First-principles data

Task: estimate the PBEsol on rescaled r2SCAN geometries result for interstitial N in Mo (space group Im-3m) (most stable site, N next to 6 Mo, N taken from N2 gas) (remark: the same calculation in r2SCAN missed its lab check on heats of solution).
Answer: solution energy (without zero-point energy) 0.29 eV and solution energy (with zero-point energy from r2SCAN) 0.31 eV

Q: What does PBEsol on r2SCAN geometries give for a copper dopant on a molybdenum site in Mo2N (space group I41/amd, #141) (remark: not checked against measurements; the host's order may not be its lowest; the perfect host can distort, which makes this less sure; may not be converged with the cell's size)?
A: The solution energy (against bulk Cu and bulk Mo) is 0.78 eV.

Q: What does PBEsol on r2SCAN geometries give for nickel at a substitutional site in W (space group Im-3m, #229) (remark: not checked against measurements)?
A: The solution energy (against bulk Ni) is 1.10 eV.

Q: What does r2SCAN give for interstitial sodium in TaSi2 (space group P6222, #180) (remark: not checked against measurements; it pushes an atom of Si off its site)?
A: The solution energy (against bulk Na) is 6.74 eV.

Q: What does DD-PBE0 on r2SCAN geometries give for a single interstitial Cu atom in a-TeO2 (q = 0, average of the lowest-energy sites of the cells) (remark: not checked against measurements; a learned potential made the glass)?
A: The solution energy (against a free Cu atom) is -2.13 eV.

Q: What does RPBE on rescaled r2SCAN geometries give for interstitial O in NbAl3 (space group I4/mmm) (most stable site, O next to 5 Al and 1 Nb, O taken from H2O with release of H2) (remark: not checked against measurements)?
A: The solution energy (without zero-point energy) is 1.29 eV and the solution energy (with zero-point energy from r2SCAN) is 1.06 eV.

Q: What does r2SCAN give for a single interstitial Sn atom in a-Si3N4 (q = 0, average of the lowest-energy sites of the cells) (remark: not checked against measurements; a learned potential made the glass; the guest binds to a flaw of the glass in some cells)?
A: The solution energy (against bulk Sn) is 1.99 eV and the solution energy (against a free Sn atom) is -1.14 eV.

Q: What does HSE06 on r2SCAN geometries give for a single Ru impurity in carbon-doped silicon oxide (SiCOH) with 25% CH2 bridging (charge state +3, EF at midgap, averaged over the lowest-energy site of each cell) (remark: not checked against measurements; the glass is a bond-switching model; charge or spin leaves the guest in some cells; an electronic state is unsure)?
A: The solution energy (against a free Ru atom) is 5.42 eV.

Q: What does r2SCAN give for interstitial cobalt in TiC (space group Fm-3m, #225) (remark: not checked against measurements)?
A: The solution energy (against bulk Co) is 5.61 eV.

Q: What does PBE0-D3(BJ) on r2SCAN+rVV10 geometries give for one H2O molecule in vitreous Y2O3 (lowest-energy interstitial site of one cell, centre 2.17 Å from the nearest pristine host atom, shortest contact with the host H···O 1.32 Å) (remark: not checked against measurements; a learned potential made the glass; for the intact gas, which may also react with the glass)?
A: The solution energy (from the free gas, negative if bound) is 0.37 eV.

Task: estimate the rev-vdW-DF2 on r2SCAN+rVV10 geometries result for one Ar atom in amorphous Al2SiO5 (at one cell's lowest site, centred 2.56 Å from the nearest atom of the undisturbed glass, closest contact Ar to O 2.73 Å) (remark: not checked against measurements; a learned potential made the glass).
Answer: solution energy (from the free gas, negative if bound) 0.24 eV

Q: What does rev-vdW-DF2 on r2SCAN+rVV10 geometries give for one N2 molecule in porous low-k organosilicate glass (SiCOH) with two methyl groups per three Si atoms (simulated as Si27C18O45H54) (lowest-energy interstitial site of one cell, centre 3.05 Å from the nearest pristine host atom, shortest contact with the host N···H 2.83 Å) (remark: not checked against measurements; the glass is a bond-switching model)?
A: The solution energy (from the free gas, negative if bound) is -0.18 eV.

Q: What does r2SCAN give for a single interstitial Ag atom in a-As2Se3 (charge state +1, EF at midgap, averaged over the lowest-energy site of each cell) (remark: not checked against measurements; a learned potential made the glass; the guest binds to a flaw of the glass in some cells)?
A: The solution energy (against bulk Ag) is 0.04 eV and the solution energy (against a free Ag atom) is -2.83 eV.

Q: What does r2SCAN give for nickel at a substitutional site in Ta (space group Im-3m, #229) (remark: not checked against measurements)?
A: The solution energy (against bulk Ni) is 0.09 eV.

Q: What does DD-PBE0 on r2SCAN geometries give for an added indium atom in amorphous SiOₓ at x = 1.5 (charge state +3, EF at midgap, averaged over the lowest-energy site of each cell) (remark: not checked against measurements; the glass is a bond-switching model)?
A: The solution energy (against a free In atom) is 3.57 eV.

Q: What does PBE0-D3(BJ) on r2SCAN+rVV10 geometries give for one H2 molecule in a-C:H with a hydrogen content of 36 at.% (simulation cell C96H54) (most favorable site in one cell, center to nearest glass atom 2.39 Å before insertion, shortest contact after insertion 2.29 Å for H–H) (remark: not checked against measurements; the glass is a bond-switching model)?
A: The solution energy (from the free gas, negative if bound) is -0.06 eV.

Q: What does r2SCAN+rVV10 on r2SCAN geometries give for an extra Ir atom in amorphous HfSiO4 (charge +2, Fermi level at mid-gap, mean over cells' lowest sites) (remark: not checked against measurements; a learned potential made the glass)?
A: The solution energy (against bulk Ir) is 4.23 eV and the solution energy (against a free Ir atom) is -3.34 eV.

Task: estimate the optB86b-vdW on r2SCAN geometries result for Mo on Ti's site in TiAl3 (space group I4/mmm) (rich limits set by the pure elements or spontaneous vacancies, ignoring other compounds) (remark: not checked against measurements).
Answer: solution energy (Ti-rich, Mo from bulk Mo) 0.20 eV and solution energy (Al-rich, Mo from bulk Mo) -1.41 eV

Task: estimate the r2SCAN result for an extra Rh atom in hydrogenated amorphous silicon carbide (SiC:H) with 42% H (charge -1, Fermi level at mid-gap, mean over cells' lowest sites) (remark: not checked against measurements; the glass is a bond-switching model).
Answer: solution energy (against bulk Rh) 0.49 eV and solution energy (against a free Rh atom) -4.92 eV

Task: estimate the HSE06 on r2SCAN geometries result for an interstitial Ba atom in amorphous hydrogenated silicon nitride, a-SiN:H, containing 20 at.% H (q = 0, average of the lowest-energy sites of the cells) (remark: not checked against measurements; the glass is a bond-switching model).
Answer: solution energy (against a free Ba atom) -3.75 eV

Task: estimate the HSE06 on r2SCAN geometries result for an additional zinc atom in an amorphous Si-rich SiN:H matrix with 13 atomic percent hydrogen (charge state +1, EF at midgap, averaged over the lowest-energy site of each cell) (remark: not checked against measurements; the glass is a bond-switching model).
Answer: solution energy (against a free Zn atom) 0.98 eV

Task: estimate the r2SCAN result for a single interstitial Ag atom in a-Cu50Zr50 (largest interstitial voids as initial sites, relaxed, arithmetic mean over sites) (remark: not checked against measurements; a learned potential made the glass).
Answer: solution energy (against bulk Ag) 0.51 eV

Q: What does r2SCAN give for hydrogen trapped by the vanadium vacancy in AlV2C (space group P63/mmc, #194) (3-fold V-coordinated H, one Al transferred from the Al to the V sublattice, relative to the defect-free host, chemical potentials from gaseous H2 and pure V) (remark: not checked against measurements)?
A: The solution energy (without zero-point energy) is 3.41 eV and the solution energy (with zero-point energy) is 3.48 eV.

Task: estimate the r2SCAN on rescaled RPBE geometries result for interstitial N in Fe (space group Im-3m) (ferromagnetic, most stable site, N next to 6 Fe, N taken from NH3 with release of H2) (remark: the same calculation in RPBE missed its lab check on heats of solution; this functional tends to overestimate metals' moments).
Answer: solution energy (without zero-point energy) 0.68 eV and solution energy (with zero-point energy from RPBE) 0.26 eV

Q: What does r2SCAN give for a single interstitial Ru atom in a-ZrO2 (charge state +3, EF at midgap, averaged over the lowest-energy site of each cell) (remark: not checked against measurements; a learned potential made the glass)?
A: The solution energy (against bulk Ru) is 1.76 eV and the solution energy (against a free Ru atom) is -4.51 eV.

Q: What does r2SCAN on r2SCAN+rVV10 geometries give for one H2 molecule in vitreous Al2O3 (lowest-energy interstitial site of one cell, centre 2.08 Å from the nearest pristine host atom, shortest contact with the host H···O 2.00 Å) (remark: not checked against measurements; a learned potential made the glass)?
A: The solution energy (from the free gas, negative if bound) is 0.29 eV.

Task: estimate the r2SCAN result for a single interstitial Sn atom in a-SiO2 (charge state +1, EF at midgap, averaged over the lowest-energy site of each cell) (remark: not checked against measurements; a learned potential made the glass).
Answer: solution energy (against bulk Sn) 2.10 eV and solution energy (against a free Sn atom) -1.03 eV

Q: What does PBEsol on r2SCAN geometries give for a single interstitial Ru atom in a-AlN (charge state +3, EF at midgap, averaged over the lowest-energy site of each cell) (remark: not checked against measurements; a learned potential made the glass; charge or spin leaves the guest in some cells)?
A: The solution energy (against bulk Ru) is 5.07 eV and the solution energy (against a free Ru atom) is -2.69 eV.

Q: What does PBEsol on r2SCAN geometries give for a single Zn interstitial in densified amorphous SiO2 (charge state +1, EF at midgap, averaged over the lowest-energy site of each cell) (remark: not checked against measurements; the glass is a bond-switching model)?
A: The solution energy (against bulk Zn) is 2.29 eV and the solution energy (against a free Zn atom) is 0.71 eV.

Q: What does r2SCAN give for a single interstitial Mo atom in a-Ti47N33O20 (largest interstitial voids as initial sites, relaxed, arithmetic mean over sites) (remark: not checked against measurements; a learned potential made the glass; the glass settled further at some sites)?
A: The solution energy (against bulk Mo) is 1.43 eV.

Task: estimate the RPBE on r2SCAN geometries result for interstitial cobalt in Ta4N5 (space group I4/m, #87) (remark: not checked against measurements).
Answer: solution energy (against bulk Co) 2.33 eV

Q: What does r2SCAN give for Ge on Si's site in TiSi2 (space group Fddd) (rich limits set by the pure elements or spontaneous vacancies, ignoring other compounds) (remark: not checked against measurements)?
A: The solution energy (Ti-rich, Ge from bulk Ge) is -0.48 eV and the solution energy (Si-rich, Ge from bulk Ge) is 0.32 eV.